At the r²SCAN level, Mg4Pd2PtAu [R-3m] shows a reflectance (450 nm) of 62 %, a reflectance (550 nm) of 62 %, a reflectance (633 nm) of 75 % and a reflectance (650 nm) of 77 %.

At the r²SCAN level, Pd$_{5}$CdP [P4/mmm] shows a reflectance (450 nm) of 58 %, a reflectance (550 nm) of 58 %, a reflectance (633 nm) of 60 % and a reflectance (650 nm) of 60 %.

At the r²SCAN level, VCoRu2 [P4/mmm] shows a reflectance (450 nm) of 69 %, a reflectance (550 nm) of 73 %, a reflectance (633 nm) of 71 % and a reflectance (650 nm) of 71 %.

According to r²SCAN, Hf$_{6}$PdBi$_{2}$ [P$\bar{6}$2m] has a reflectance (450 nm) of 48 %, a reflectance (550 nm) of 51 %, a reflectance (633 nm) of 55 % and a reflectance (650 nm) of 57 %.

At the r²SCAN level, YSc$_{3}$Pd$_{4}$ [P4/mmm] shows a reflectance (450 nm) of 26 %, a reflectance (550 nm) of 43 %, a reflectance (633 nm) of 60 % and a reflectance (650 nm) of 62 %.

At the r²SCAN level, PdAg$_{2}$Al$_{6}$ [Immm] shows a reflectance (450 nm) of 51 %, a reflectance (550 nm) of 31 %, a reflectance (633 nm) of 66 % and a reflectance (650 nm) of 72 %.

According to r²SCAN, NbPt$_{9}$Ga$_{2}$ [P4/mmm] has a reflectance (450 nm) of 62 %, a reflectance (550 nm) of 62 %, a reflectance (633 nm) of 59 % and a reflectance (650 nm) of 59 %.

At the r²SCAN level, Ti$_{2}$Mn$_{2}$Ir$_{2}$GaGe [P$\bar{4}$m2] shows a reflectance (450 nm) of 47 %, a reflectance (550 nm) of 49 %, a reflectance (633 nm) of 48 % and a reflectance (650 nm) of 48 %.

According to r²SCAN, SrCu$_{2}$Al [R3m] has a reflectance (450 nm) of 48 %, a reflectance (550 nm) of 61 %, a reflectance (633 nm) of 61 % and a reflectance (650 nm) of 63 %.

At the r²SCAN level, Ca2MgPt3Al4 [P-4m2] shows a reflectance (450 nm) of 57 %, a reflectance (550 nm) of 70 %, a reflectance (633 nm) of 75 % and a reflectance (650 nm) of 75 %.

At the r2SCAN+rVV10 level, Ca$_{3}$GaP [Pnma] shows a reflectance (450 nm) of 30 %, a reflectance (550 nm) of 38 %, a reflectance (633 nm) of 46 % and a reflectance (650 nm) of 46 %.

At the r²SCAN level, LaPt$_{2}$CuGa [I$\bar{4}$m2] shows a reflectance (450 nm) of 51 %, a reflectance (550 nm) of 50 %, a reflectance (633 nm) of 50 % and a reflectance (650 nm) of 50 %.

According to r²SCAN, Zr$_{3}$Zn [Pm$\bar{3}$n] has a reflectance (450 nm) of 66 %, a reflectance (550 nm) of 61 %, a reflectance (633 nm) of 67 % and a reflectance (650 nm) of 66 %.

According to r²SCAN, La$_{4}$PtAg$_{2}$In [R$\bar{3}$m] has a reflectance (450 nm) of 46 %, a reflectance (550 nm) of 56 %, a reflectance (633 nm) of 53 % and a reflectance (650 nm) of 53 %.

At the r²SCAN level, V2Ru5Si [Pbam] shows a reflectance (450 nm) of 66 %, a reflectance (550 nm) of 65 %, a reflectance (633 nm) of 65 % and a reflectance (650 nm) of 65 %.

According to r2SCAN+rVV10, Ba$_{2}$CaTe$_{2}$ [P4/mbm] has a reflectance (450 nm) of 20 %, a reflectance (550 nm) of 17 %, a reflectance (633 nm) of 25 % and a reflectance (650 nm) of 26 %.